Simulation summary

| crystal | symmetry | functional | formation energy [eV per atom] |
|---|---|---|---|
| tetragonal KMg₂InS₄ | I4̄2m | r²SCAN | -1.3 |
| orthorhombic Tl₂MnI₄ | Cmmm | r²SCAN+U+rVV10 | -0.7 |